Simulation summary

transition-state theory on HSE06-D3(BJ)//r²SCAN+rVV10 predicts that the reaction MoO2Cl2 → MoO2Cl* + Cl* (with one of the surface's O pulled off it and onto the Mo in the product's settled form) on a-HfO2 with 6.7 F/nm² (1.19 nm² cell, gas at 10 Pa) (remark: r2SCAN+rVV10 missed its lab check on sticking probabilities; one patch of a glass that a learned potential made; the slab has a lower form) has a log10 of the reverse rate constant in s⁻¹ (250 °C) of 2.1. optB88-vdW//r²SCAN+rVV10 gives the reaction Hf(NMe2)4 → Hf(NMe2)3* + NMe2* (Hf(NMe2)4 = tetrakis(dimethylamido)hafnium) at a full inhibitor layer of (dimethylamino)dimethyl(octyl)silane (bound by SiMe2(nOct)(NMe2) → SiC11H26N* + CH3*; 1.3 per nm²) on bare W(110) (1.48 nm² cell) (remark: not checked against measurements; an unconfirmed saddle; the inhibitors move aside, over an unknown barrier) a transition-state energy (relative to the separated reactants) of 1.01 eV and a shift of the transition-state energy by the inhibitor (inhibited less uninhibited surface, each at its best site) of 3.98 eV.